Computed values

AuSbO<sub>2</sub> (space group #194) was studied in optPBE-vdW (remark: without LO-TO splitting), where its ω<sub>max</sub>(Γ) equals 580 1/cm.
the vanadium molybdenum phosphide VMoP<sub>2</sub> (space group #194) was studied in PET-OMat-S (machine-learned potential) (remark: without LO-TO splitting), where its ω<sub>max</sub>(Γ) equals 432 1/cm.
C<sub>5</sub>H<sub>4</sub>N<sub>2</sub>O<sub>3</sub>S<sub>2</sub> (space group #2) was studied in rVV10 (remark: without LO-TO splitting), where its ω<sub>max</sub>(Γ) equals 3423 1/cm.
Within SevenNet-0 (machine-learned potential), Y<sub>6</sub>Al<sub>2</sub>CN (space group #123) (remark: without LO-TO splitting) is found to have an ω<sub>max</sub>(Γ) of 465 1/cm.
Cs4Cu4Tl4BiSb3 (space group R3m) was studied in PET-OMat-S (machine-learned potential) (remark: without LO-TO splitting), where its ω<sub>max</sub>(Γ) equals 159 1/cm.
Li5Co2S4Br (space group Imm2) was studied in PET-OMat-S (machine-learned potential) (remark: without LO-TO splitting), where its ω<sub>max</sub>(Γ) equals 335 1/cm.
Within PET-OMat-S (machine-learned potential), Ta<sub>2</sub>Co<sub>3</sub>Al intermetallic (space group #123) (remark: without LO-TO splitting) is found to have an ω<sub>max</sub>(Γ) of 330 1/cm.
Within PBEsol, PtCuGaCd (space group F-43m) (remark: without LO-TO splitting) is found to have an ω<sub>max</sub>(Γ) of 171 1/cm.
Within PET-OMat-S (machine-learned potential), VFe<sub>5</sub> intermetallic (space group #65) (remark: without LO-TO splitting) is found to have an ω<sub>max</sub>(Γ) of 307 1/cm.
Pt<sub>2</sub>Fe<sub>5</sub>Pd<sub>3</sub> intermetallic (space group #10) was studied in SevenNet-l3i5 (machine-learned potential) (remark: without LO-TO splitting), where its ω<sub>max</sub>(Γ) equals 249 1/cm.
ordered Ag<sub>2</sub>In<sub>0.5</sub>Ga<sub>2.5</sub> (space group #8) was studied in PET-OMat-S (machine-learned potential) (remark: without LO-TO splitting), where its ω<sub>max</sub>(Γ) equals 169 1/cm.
the calcium iron copper oxide Ca<sub>3</sub>Fe<sub>2</sub>CuO<sub>8</sub> (space group #47) was studied in CHGNet 0.3.0 (machine-learned potential) (remark: without LO-TO splitting), where its ω<sub>max</sub>(Γ) equals 644 1/cm.
Mo<sub>3</sub>Pd<sub>5</sub> intermetallic (space group #25) was studied in EAM (force field) (remark: without LO-TO splitting), where its ω<sub>max</sub>(Γ) equals 202 1/cm.
Fe<sub>4</sub>Ag<sub>3</sub>Pt<sub>2</sub> intermetallic (space group #44) was studied in EAM (force field) (remark: without LO-TO splitting), where its ω<sub>max</sub>(Γ) equals 256 1/cm.
Pu<sub>2</sub>O<sub>2</sub>S (space group #164) (uniaxial strain ε = +1.6% along [0001]) was studied in MACE-MPA-0 (machine-learned potential) (remark: without LO-TO splitting), where its ω<sub>max</sub>(Γ) equals 345 1/cm.
Ga<sub>5</sub>AlN<sub>2</sub>Sb<sub>4</sub> (space group #156) was studied in PET-MAD-S 1.6 (machine-learned potential) (remark: without LO-TO splitting), where its ω<sub>max</sub>(Γ) equals 633 1/cm.
AuBe5-type UNi<sub>5</sub> (+3% biaxial strain in (001), no Poisson relaxation) was studied in MACE-MPA-0 (machine-learned potential) (remark: without LO-TO splitting), where its ω<sub>max</sub>(Γ) equals 302 1/cm.
Ni<sub>2</sub>SnBi intermetallic (space group #156) was studied in SevenNet-l3i5 (machine-learned potential) (remark: without LO-TO splitting), where its ω<sub>max</sub>(Γ) equals 249 1/cm.
C18H8N4O2 (space group C2/m) (at 4 GPa) was studied in rVV10 (remark: without LO-TO splitting), where its ω<sub>max</sub>(Γ) equals 3159 1/cm.
GaB<sub>5</sub>N<sub>4</sub>P<sub>2</sub> (space group #187) was studied in rVV10 (remark: without LO-TO splitting), where its ω<sub>max</sub>(Γ) equals 1196 1/cm.
GdSc2ZnN (space group P4/mmm) was studied in HSE06 (remark: without LO-TO splitting), where its ω<sub>max</sub>(Γ) equals 439 1/cm.
Pb<sub>2</sub>Y<sub>2</sub>ZnW<sub>2</sub>O<sub>12</sub> (space group #148) was studied in MACE-MPA-0+D3(BJ) (machine-learned potential) (remark: without LO-TO splitting), where its ω<sub>max</sub>(Γ) equals 794 1/cm.
the calcium scandium bismuth oxide Ca<sub>2</sub>ScBiO<sub>6</sub> (space group #225) was studied in PBEsol (remark: without LO-TO splitting), where its ω<sub>max</sub>(Γ) equals 807 1/cm.
Ca<sub>2</sub>LiIn<sub>3</sub>Al<sub>4</sub> intermetallic (space group #115) was studied in MACE-MPA-0 (machine-learned potential) (remark: without LO-TO splitting), where its ω<sub>max</sub>(Γ) equals 317 1/cm.